Calculated properties

With LAK, we obtain for monoclinic PtCuAl2 in Cm, no. 8 a N(E) within ~0.2 eV of EF of 0.239 states/eV per atom and an average band velocity magnitude at EF of 8.234 10⁵ m/s.

With WC, we obtain for tetragonal Sr2TaSnO6 in P4/mmm, no. 123 a N(E) within ~0.2 eV of EF of 0.120 states/eV per atom.

With PBE, we obtain for AlB2-type ScB2 in P6/mmm (at 12 GPa) a N(E) within ~0.2 eV of EF of 0.298 states/eV per atom, an average band velocity magnitude at EF of 6.128 10⁵ m/s, a ħω_p (directional average) of 5.718 eV, a Drude plasma frequency for light polarized in the basal plane of 5.863 eV, a c-axis Drude plasma frequency of 5.415 eV and a direction-averaged resistivity scaling figure of merit (ρ0λ) of 9.649 10⁻¹⁶ Ω m².

With PBE, we obtain for bcc Nb (ε_biax = +1.5% in the (001) plane) a N(E) within ~0.2 eV of EF of 1.560 states/eV per atom, an average band velocity magnitude at EF of 5.357 10⁵ m/s, an E(ε) − E(0) of 5.514 meV atom⁻¹ and an average in-plane stress (tensile positive) of 2.930 GPa.

With GFN1-xTB (tight binding), we obtain for a 2D slab of NbSe2 a N(E) within ~0.2 eV of EF of 1.599 states/eV per atom.

With PBE, we obtain for orthorhombic Ag5CuIn2 in Pmm2, no. 25 (+3% strain applied along the [010] axis) a N(E) within ~0.2 eV of EF of 0.337 states/eV per atom, an E(ε) − E(0) of 2.711 meV atom⁻¹ and a uniaxial stress (+ tensile, − compressive) of 1.124 GPa.

With RPBE, we obtain for cubic MgCAg3 in Pm-3m, no. 221 a N(E) within ~0.2 eV of EF of 0.201 states/eV per atom.

With PBEsol, we obtain for orthorhombic ordered Mg0.5Zn0.5 in Pmma, no. 51 a N(E) within ~0.2 eV of EF of 0.305 states/eV per atom and an average band velocity magnitude at EF of 9.799 10⁵ m/s.